DFT results

r2SCAN with HSE06 band edges gives Ag on C's site in 3C-SiC in F-43m (remark: a further charge may be stable) a highest stable defect charge state of 3 e and a minimum stable charge q$_{min}$ of 0.00 e. HSE gives Ag on Y's site in cubic Y2O3 in Ia-3 (on the 8a site with 6 O neighbours at a mean 2.28 Å) a highest stable defect charge state of 2 e and a minimum stable charge q$_{min}$ of -2 e. DD-RSH-CAM gives a Cu interstitial defect in hafnium zirconium oxide (HfZrO$_{4}$) in P$\bar{1}$ (chemically ordered alloy) (remark: a further charge may be stable; a lower state may be missing; this method missed its lab check) a highest stable defect charge state of 3 e and a minimum stable charge q$_{min}$ of -1 e. DD-RSH-CAM gives a Zn interstitial defect in alpha-Sb$_{2}$Te$_{3}$ (remark: a further charge may be stable; a lower state may be missing; this method missed its lab check) a highest stable defect charge state of 2 e and a minimum stable charge q$_{min}$ of 0.00 e. r2SCAN with HSE06 band edges gives a H interstitial defect in α-TeO$_{2}$ in P4$_{1}$2$_{1}$2 (remark: a further charge may be stable; not checked against measurements) a highest stable defect charge state of 1 e and a minimum stable charge q$_{min}$ of -1 e. r2SCAN with HSE06 band edges gives a Pb substitutional on Hf in monoclinic HfO$_{2}$ (remark: a further charge may be stable) a highest stable defect charge state of 0.00 e and a minimum stable charge q$_{min}$ of -2 e. DD-RSH-CAM gives Zr on Ta's site in Ta3N5 in Cmcm (on the 4c site with 6 N neighbours at a mean 2.08 Å) (remark: this method missed its lab check) a highest stable defect charge state of 3 e and a minimum stable charge q$_{min}$ of -1 e. r2SCAN with HSE06 band edges gives a Nb substitutional on Zr in ferroelectric orthorhombic ZrO$_{2}$ (remark: this method missed its lab check) a highest stable defect charge state of 1 e and a minimum stable charge q$_{min}$ of -1 e.